Computed values

With r2SCAN+rVV10, we obtain for melt-quenched amorphous Hf$_{21.1}$Si$_{13.7}$Sr$_{4.3}$O$_{34.7}$N$_{26.2}$ (remark: a learned potential made the glass) a material density of 6.887 g/cm^3, an E-modulus of 118 GPa, an average coordination number of the cations of 5.33, an average nearest-neighbor bond length of 2.093 angstrom and a formation energy E$_f$ of -2.54 eV/atom. With DFT (r2SCAN), we obtain for melt-quenched amorphous Si$_{32.1}$Al$_{4.9}$Zr$_{3.7}$O$_{20.2}$N$_{39.2}$ (remark: a learned potential made the glass) a zero-frequency dielectric constant of 9.57. Calculations on glassy (HfO2)0.71(BaO)0.29 with DFT (r2SCAN) (remark: a learned potential made the glass) yield a zero-frequency dielectric constant of 16.2. Calculations on melt-quenched amorphous gallium-germanium-arsenic-selenium (14 at.% Ga, 20 at.% Ge, 21 at.% As and 45 at.% Se) with r2SCAN with HSE06's shift (remark: a learned potential made the glass) yield an optical constant n at 1550 nm of 3.126. Calculations on melt-quenched amorphous Bi$_{18.2}$Te$_{18.2}$O$_{63.6}$ with r2SCAN with HSE06's shift (remark: a learned potential made the glass) yield a theoretical E$_g$ (Tauc) of 3.45 eV and an optical constant n at 633 nm of 2.291. With r2SCAN+rVV10, we obtain for melt-quenched amorphous La$_{14.3}$Hf$_{13.5}$Mg$_{11.9}$O$_{60.3}$ (remark: a learned potential made the glass) a material density of 6.662 g/cm^3, an E-modulus of 107 GPa, an average coordination number of the cations of 5.90, an average nearest-neighbor bond length of 2.228 angstrom and a formation energy E$_f$ of -3.51 eV/atom. With DFT (r2SCAN), we obtain for melt-quenched amorphous In$_{36.1}$Mg$_{4.9}$O$_{59}$ (remark: a learned potential made the glass) a zero-frequency dielectric constant of 15.7. With DFT (r2SCAN), we obtain for melt-quenched amorphous gallium-germanium-selenium (17 at.% Ga, 23 at.% Ge and 60 at.% Se) (remark: a learned potential made the glass) a zero-frequency dielectric constant of 12.3. With DFT (r2SCAN), we obtain for melt-quenched amorphous Hf$_{17}$Zr$_{11}$Al$_{7.4}$O$_{60.1}$N$_{4.5}$ (remark: a learned potential made the glass) a zero-frequency dielectric constant of 19.0. Calculations on melt-quenched amorphous arsenic-tellurium-selenium (30 at.% As, 49 at.% Te and 21 at.% Se) with r2SCAN with HSE06's shift (remark: a learned potential made the glass; this method failed a lab check: Tauc gap, between like materials) yield a theoretical E$_g$ (Tauc) of 0.854 eV. Calculations on melt-quenched amorphous In$_{14.7}$Ga$_{10.2}$Zn$_{10.2}$Sn$_{5.7}$O$_{59.1}$ with DFT (r2SCAN) (remark: a learned potential made the glass) yield a zero-frequency dielectric constant of 15.0. Calculations on amorphous cobalt-tantalum-boron (64 at.% Co, 10 at.% Ta and 26 at.% B) with DFT (r2SCAN) (remark: a learned potential made the glass) yield a material density of 9.694 g/cm^3, a CN_avg of 12.0, an average nearest-neighbor bond length of 2.419 angstrom and a formation energy E$_f$ of -0.0517 eV/atom. Calculations on amorphous Si54N31C15 at 2.552 g/cm³ with r2SCAN with HSE06's shift (remark: a learned potential made the glass; this method failed a lab check: refractive index) yield an optical constant n at 633 nm of 2.754. Calculations on amorphous Si51Al40B9 oxide with r2SCAN with HSE06's shift (remark: a learned potential made the glass) yield a theoretical E$_g$ (Tauc) of 6.52 eV and an optical constant n at 633 nm of 1.531. Calculations on melt-quenched amorphous SiCN:H (24 at.% Si, 31 at.% C, 28 at.% N and 17 at.% H, 2.571 g/cm3) with r2SCAN+rVV10 (remark: a learned potential made the glass) yield an E-modulus of 204 GPa, a CN_avg of 3.37, an average nearest-neighbor bond length of 1.681 angstrom, a formation energy E$_f$ of -0.335 eV/atom and a pressure of 1.1 GPa. With r2SCAN+rVV10, we obtain for melt-quenched amorphous W$_{4.2}$Te$_{27.8}$O$_{68.1}$ (remark: a learned potential made the glass) a material density of 5.793 g/cm^3, an E-modulus of 46.8 GPa, an average coordination number of the cations of 4.36, an average nearest-neighbor bond length of 1.966 angstrom and a formation energy E$_f$ of -1.28 eV/atom.